formula, space group, system, method, remark, vertical photoionization energy (hole release from charge +2) [eV]
monoclinic HfO₂, #14, "nitrogen interstitial defect (Nᵢ), total magnetization (μB): 1 for q = +2, 0 for q = +1", r2SCAN, the host also self-traps holes; such energies were too low in their lab check, 3.19